Calculated properties

r²SCAN+rVV10 gives BaPbF6 [R-3] a ΔEf of -3.01 eV per atom.